DFT results

A neutral La vacancy (next to 8 La and 4 Sn) in La6SnGe (P4/mmm) (32-atom cell, from the pure elements) was studied in PET-OMAD-S (machine-learned potential), where its E_form equals 1.16 eV.

Within r2SCAN+SOC, a neutral zirconium vacancy defect (Vac_Zr) in hexagonal Ga3RuZr2 (P63/mmc) (36-atom cell) is found to have a density of states within about 0.4 eV of the Fermi energy of 0.554 states/eV per atom.

Within DSH, oxygen-site bromine (Br_O) in 2H-CuO2Y (1 in 16) (remark: doubtful) is found to have a calculated widest DOS gap near the Fermi level E_F of 2.148 eV. Measurements on undoped CuO2Y (phase not stated) find an optical gap of 3.5 eV.

Within PBEsol, a neutral selenium self-interstitial (Se_i) in monoclinic Ca5MnSe6 (C2/m) (36-atom cell) is found to have a total spin magnetic moment of the cell of 15 μ_B and a maximum atom-resolved spin moment of 4.440 μ_B.

Molybdenum-site antimony (Sb_Mo) (5-fold site) in triclinic Cl7Mo2O2Tl (P-1) (1 in 8) was studied in DD-RSH-CAM (remark: doubtful), where its calculated widest DOS gap near the Fermi level E_F equals 3.824 eV.

Within HSE06, the (10-10) surface plane of hexagonal AsFe3 (P63/mmc) (4.3 Å film) (remark: doubtful: it includes the strain energy of another functional's geometry) is found to have an E_surf of 0.79 J m-2.

Within PBEsol, a thin film exposing the (11-20) face of In4NP3 (about 10 Å thick) is found to have a conduction band minimum below the vacuum level of 4.59 eV.

Within HSE06, the (110) surface plane of tetragonal PdSrTe (I41md) (18.8 Å film) is found to have a calculated VBM–CBM gap of 0.93 eV.

Al substituting for V in 1T-VS2 (P-3m1) (1 in 9) was studied in r2SCAN, where its density of states within about 0.4 eV of the Fermi energy equals 0.450 states/eV per atom, its spin polarization near the Fermi level equals 68.11 %, its total spin magnetic moment of the cell equals 7.165 μ_B and its maximum atom-resolved spin moment equals 1.123 μ_B.

Within LDA, the (100) surface plane of monoclinic CuSScSe (C2/m) (18.6 Å film) is found to have a conduction band minimum below the vacuum level of 4.15 eV.

The (010) surface plane of orthorhombic AsCoNi (Pnma) (7.0 Å film) was studied in LDA, where its calculated VBM–CBM gap equals 0.00 eV.

Within PBEsol, monoclinic NiO4V (C2/c) is found to have a softest optical mode frequency at q = 0 (negative if unstable) of 148.2 cm⁻¹.

Within PET-OMAD-S (machine-learned potential), BaCu2P4 (Fddd) is found to have a ΔH_f of -0.52 eV atom⁻¹.

A neutral germanium vacancy defect (Vac_Ge) (site 1 of 6) in rhombohedral Ge6Sn (R-3m) (42-atom cell) was studied in r2SCAN, where its density of states within about 0.4 eV of the Fermi energy equals 0.150 states/eV per atom.

Within vdW-DF2, the (110) surface of TiMn2Sb (Fm-3m) (6.4 Å film) (remark: doubtful) is found to have a workfunction of 4.02 eV.

Within vdW-DF2, Au substituting for Zn (site 2 of 2) in CdZn2S3 (P63mc) (1 in 16) (remark: doubtful: it includes the strain energy of another functional's geometry) is found to have a substitution energy E_sub of 2.70 eV.